DFT results

DD-PBE0 on HSE06 geometries gives Ti at the Hf position in polar orthorhombic hafnium oxide (Pca2_1, no. 29) (charge -1, spin 1/2, about C1 symmetry) (remark: the electron may be partly the host's own) a total spin-up minus spin-down population of the Hf atoms of 0.02 electrons, a total spin-up minus spin-down population of the O atoms of 0.08 electrons and a total spin-up minus spin-down population of the Ti atoms of 0.91 electrons.